Computed values

Task: estimate the scalar-relativistic r2SCAN result for an isolated pair of neutral Ru and Te atoms (lowest electronic state found, spin-unrestricted).
Answer: expectation value of the S² operator with the atoms 1.4 Å apart 0.00, expectation value of the S² operator with the atoms 1.5 Å apart 0.00, expectation value of the S² operator with the atoms 1.6 Å apart 0.00, expectation value of the S² operator with the atoms 1.8 Å apart 2.02, expectation value of the S² operator with the atoms 2 Å apart 6.01 and expectation value of the S² operator with the atoms 2.2 Å apart 6.02

Task: estimate the scalar-relativistic r2SCAN result for a two-atom system of uncharged He and Mg in free space (spin treatment: unrestricted, state: lowest found).
Answer: expectation value of the S² operator with the atoms 1.2 Å apart 0.00, expectation value of the S² operator with the atoms 1.3 Å apart 0.00, expectation value of the S² operator with the atoms 1.4 Å apart 0.00, expectation value of the S² operator with the atoms 1.5 Å apart 0.00, expectation value of the S² operator with the atoms 1.6 Å apart 0.00 and expectation value of the S² operator with the atoms 1.8 Å apart 0.00

Task: estimate the scalar-relativistic r2SCAN result for an isolated pair of neutral F and Lu atoms (lowest electronic state found, spin-unrestricted).
Answer: expectation value of the S² operator with the atoms 0.2 Å apart 0.00, expectation value of the S² operator with the atoms 0.25 Å apart 0.00, expectation value of the S² operator with the atoms 0.3 Å apart 0.00, expectation value of the S² operator with the atoms 0.35 Å apart 0.00, expectation value of the S² operator with the atoms 0.4 Å apart 2.00 and expectation value of the S² operator with the atoms 0.45 Å apart 1.01

Q: What does scalar-relativistic r2SCAN give for a two-atom system of uncharged B and V in free space (spin treatment: unrestricted, state: lowest found)?
A: The expectation value of the S² operator with the atoms 0.8 Å apart is 1.00, the expectation value of the S² operator with the atoms 0.9 Å apart is 2.02, the expectation value of the S² operator with the atoms 1 Å apart is 2.02, the expectation value of the S² operator with the atoms 1.1 Å apart is 2.02, the expectation value of the S² operator with the atoms 1.2 Å apart is 2.02 and the expectation value of the S² operator with the atoms 1.3 Å apart is 2.02.

Task: estimate the scalar-relativistic r2SCAN result for an isolated pair of neutral N and Cu atoms (lowest electronic state found, spin-unrestricted).
Answer: expectation value of the S² operator with the atoms 0.125 Å apart 0.00, expectation value of the S² operator with the atoms 0.15 Å apart 0.00, expectation value of the S² operator with the atoms 0.2 Å apart 0.00, expectation value of the S² operator with the atoms 0.25 Å apart 0.00, expectation value of the S² operator with the atoms 0.3 Å apart 0.00 and expectation value of the S² operator with the atoms 0.35 Å apart 0.00

Task: estimate the scalar-relativistic r2SCAN result for a two-atom system of uncharged Zn and Re in free space (spin treatment: unrestricted, state: lowest found).
Answer: expectation value of the S² operator with the atoms 1.4 Å apart 3.79, expectation value of the S² operator with the atoms 1.5 Å apart 3.80, expectation value of the S² operator with the atoms 1.6 Å apart 3.81, expectation value of the S² operator with the atoms 1.8 Å apart 3.85, expectation value of the S² operator with the atoms 2 Å apart 8.82 and expectation value of the S² operator with the atoms 2.2 Å apart 8.84

Q: What does scalar-relativistic r2SCAN give for a two-atom system of uncharged Sc and Y in free space (spin treatment: unrestricted, state: lowest found)?
A: The expectation value of the S² operator with the atoms 0.25 Å apart is 2.01, the expectation value of the S² operator with the atoms 0.3 Å apart is 6.00, the expectation value of the S² operator with the atoms 0.35 Å apart is 2.08, the expectation value of the S² operator with the atoms 0.4 Å apart is 2.07, the expectation value of the S² operator with the atoms 0.45 Å apart is 2.06 and the expectation value of the S² operator with the atoms 0.5 Å apart is 2.06.

Q: What does scalar-relativistic r2SCAN give for a two-atom system of uncharged Ge and W in free space (spin treatment: unrestricted, state: lowest found)?
A: The expectation value of the S² operator with the atoms 0.35 Å apart is 0.00, the expectation value of the S² operator with the atoms 0.4 Å apart is 0.00, the expectation value of the S² operator with the atoms 0.45 Å apart is 0.00, the expectation value of the S² operator with the atoms 0.5 Å apart is 0.00, the expectation value of the S² operator with the atoms 0.6 Å apart is 0.00 and the expectation value of the S² operator with the atoms 0.7 Å apart is 0.00.

Q: What does scalar-relativistic r2SCAN give for a two-atom system of uncharged Be and K in free space (spin treatment: unrestricted, state: lowest found)?
A: The expectation value of the S² operator with the atoms 0.07 Å apart is 8.75, the expectation value of the S² operator with the atoms 0.1 Å apart is 3.76, the expectation value of the S² operator with the atoms 0.125 Å apart is 3.75, the expectation value of the S² operator with the atoms 0.15 Å apart is 3.75, the expectation value of the S² operator with the atoms 0.2 Å apart is 3.75 and the expectation value of the S² operator with the atoms 0.25 Å apart is 3.75.

Task: estimate the scalar-relativistic r2SCAN result for an isolated pair of neutral V and Cr atoms (lowest electronic state found, spin-unrestricted).
Answer: expectation value of the S² operator with the atoms 1.8 Å apart 2.63

Task: estimate the scalar-relativistic r2SCAN result for an isolated pair of neutral Ne and Pt atoms (lowest electronic state found, spin-unrestricted).
Answer: expectation value of the S² operator with the atoms 2 Å apart 2.00, expectation value of the S² operator with the atoms 2.2 Å apart 2.00, expectation value of the S² operator with the atoms 2.4 Å apart 2.00, expectation value of the S² operator with the atoms 2.6 Å apart 2.00 and expectation value of the S² operator with the atoms 2.8 Å apart 2.00

Q: What does scalar-relativistic r2SCAN give for an isolated pair of neutral Xe and Ir atoms (lowest electronic state found, spin-unrestricted)?
A: The expectation value of the S² operator with the atoms 0.4 Å apart is 0.77, the expectation value of the S² operator with the atoms 0.45 Å apart is 0.76, the expectation value of the S² operator with the atoms 0.5 Å apart is 0.76, the expectation value of the S² operator with the atoms 0.6 Å apart is 3.77, the expectation value of the S² operator with the atoms 0.7 Å apart is 0.75 and the expectation value of the S² operator with the atoms 0.8 Å apart is 0.76.

Q: What does scalar-relativistic r2SCAN give for an isolated pair of neutral Cr and W atoms (lowest electronic state found, spin-unrestricted)?
A: The expectation value of the S² operator with the atoms 1.3 Å apart is 0.11, the expectation value of the S² operator with the atoms 1.4 Å apart is 0.07, the expectation value of the S² operator with the atoms 1.5 Å apart is 0.00, the expectation value of the S² operator with the atoms 1.6 Å apart is 0.02, the expectation value of the S² operator with the atoms 1.8 Å apart is 1.77 and the expectation value of the S² operator with the atoms 2 Å apart is 2.97.

Task: estimate the scalar-relativistic r2SCAN result for a two-atom system of uncharged Be and Kr in free space (spin treatment: unrestricted, state: lowest found).
Answer: expectation value of the S² operator with the atoms 2.4 Å apart 0.00, expectation value of the S² operator with the atoms 2.6 Å apart 0.00, expectation value of the S² operator with the atoms 2.8 Å apart 0.00, expectation value of the S² operator with the atoms 3 Å apart 0.00, expectation value of the S² operator with the atoms 3.25 Å apart 0.00 and expectation value of the S² operator with the atoms 3.5 Å apart 0.00

Task: estimate the scalar-relativistic r2SCAN result for a two-atom system of uncharged Pd and Te in free space (spin treatment: unrestricted, state: lowest found).
Answer: expectation value of the S² operator with the atoms 0.35 Å apart 2.01, expectation value of the S² operator with the atoms 0.4 Å apart 2.01, expectation value of the S² operator with the atoms 0.45 Å apart 2.01, expectation value of the S² operator with the atoms 0.5 Å apart 1.00, expectation value of the S² operator with the atoms 0.6 Å apart 0.00 and expectation value of the S² operator with the atoms 0.7 Å apart 0.00

Q: What does scalar-relativistic r2SCAN give for a two-atom system of uncharged He and Kr in free space (spin treatment: unrestricted, state: lowest found)?
A: The expectation value of the S² operator with the atoms 0.07 Å apart is 0.01, the expectation value of the S² operator with the atoms 0.1 Å apart is 0.51, the expectation value of the S² operator with the atoms 0.125 Å apart is 0.26, the expectation value of the S² operator with the atoms 0.15 Å apart is 0.00, the expectation value of the S² operator with the atoms 0.2 Å apart is 0.00 and the expectation value of the S² operator with the atoms 0.25 Å apart is 0.00.

Q: What does scalar-relativistic r2SCAN give for a two-atom system of uncharged Ca and Co in free space (spin treatment: unrestricted, state: lowest found)?
A: The expectation value of the S² operator with the atoms 0.5 Å apart is 0.78, the expectation value of the S² operator with the atoms 0.6 Å apart is 0.75, the expectation value of the S² operator with the atoms 0.7 Å apart is 0.75, the expectation value of the S² operator with the atoms 0.8 Å apart is 0.75, the expectation value of the S² operator with the atoms 0.9 Å apart is 0.75 and the expectation value of the S² operator with the atoms 1 Å apart is 0.75.

Task: estimate the scalar-relativistic r2SCAN result for a two-atom system of uncharged K and La in free space (spin treatment: unrestricted, state: lowest found).
Answer: expectation value of the S² operator with the atoms 0.25 Å apart 0.00, expectation value of the S² operator with the atoms 0.3 Å apart 2.01, expectation value of the S² operator with the atoms 0.35 Å apart 3.01, expectation value of the S² operator with the atoms 0.4 Å apart 1.00, expectation value of the S² operator with the atoms 0.45 Å apart 2.00 and expectation value of the S² operator with the atoms 0.5 Å apart 2.00

Task: estimate the scalar-relativistic r2SCAN result for an isolated pair of neutral Cl and W atoms (lowest electronic state found, spin-unrestricted).
Answer: expectation value of the S² operator with the atoms 1.3 Å apart 0.75, expectation value of the S² operator with the atoms 1.4 Å apart 0.75, expectation value of the S² operator with the atoms 1.5 Å apart 3.77, expectation value of the S² operator with the atoms 1.6 Å apart 3.77, expectation value of the S² operator with the atoms 1.8 Å apart 8.76 and expectation value of the S² operator with the atoms 2 Å apart 8.76

Task: estimate the scalar-relativistic r2SCAN result for a two-atom system of uncharged Si and P in free space (spin treatment: unrestricted, state: lowest found).
Answer: expectation value of the S² operator with the atoms 0.4 Å apart 3.76, expectation value of the S² operator with the atoms 0.45 Å apart 0.75, expectation value of the S² operator with the atoms 0.5 Å apart 0.75, expectation value of the S² operator with the atoms 0.6 Å apart 0.75, expectation value of the S² operator with the atoms 0.7 Å apart 0.76 and expectation value of the S² operator with the atoms 0.8 Å apart 0.76

Q: What does scalar-relativistic r2SCAN give for a two-atom system of uncharged B and Nb in free space (spin treatment: unrestricted, state: lowest found)?
A: The expectation value of the S² operator with the atoms 0.4 Å apart is 2.00, the expectation value of the S² operator with the atoms 0.45 Å apart is 2.00, the expectation value of the S² operator with the atoms 0.5 Å apart is 2.01, the expectation value of the S² operator with the atoms 0.6 Å apart is 2.01, the expectation value of the S² operator with the atoms 0.7 Å apart is 1.00 and the expectation value of the S² operator with the atoms 0.8 Å apart is 1.00.

Q: What does scalar-relativistic r2SCAN give for a two-atom system of uncharged Sn and Ba in free space (spin treatment: unrestricted, state: lowest found)?
A: The expectation value of the S² operator with the atoms 1.4 Å apart is 0.00, the expectation value of the S² operator with the atoms 1.5 Å apart is 0.00, the expectation value of the S² operator with the atoms 1.6 Å apart is 0.00, the expectation value of the S² operator with the atoms 1.8 Å apart is 0.00, the expectation value of the S² operator with the atoms 2 Å apart is 0.00 and the expectation value of the S² operator with the atoms 2.2 Å apart is 0.00.

Task: estimate the scalar-relativistic r2SCAN result for a two-atom system of uncharged Cl and Mo in free space (spin treatment: unrestricted, state: lowest found).
Answer: expectation value of the S² operator with the atoms 0.6 Å apart 3.75, expectation value of the S² operator with the atoms 0.7 Å apart 0.75, expectation value of the S² operator with the atoms 0.8 Å apart 3.76, expectation value of the S² operator with the atoms 0.9 Å apart 3.76, expectation value of the S² operator with the atoms 1 Å apart 0.76 and expectation value of the S² operator with the atoms 1.1 Å apart 0.76

Q: What does scalar-relativistic r2SCAN give for a two-atom system of uncharged As and Au in free space (spin treatment: unrestricted, state: lowest found)?
A: The expectation value of the S² operator with the atoms 1.4 Å apart is 2.01, the expectation value of the S² operator with the atoms 1.5 Å apart is 2.01, the expectation value of the S² operator with the atoms 1.6 Å apart is 2.01, the expectation value of the S² operator with the atoms 1.8 Å apart is 2.01, the expectation value of the S² operator with the atoms 2 Å apart is 2.01 and the expectation value of the S² operator with the atoms 2.2 Å apart is 2.01.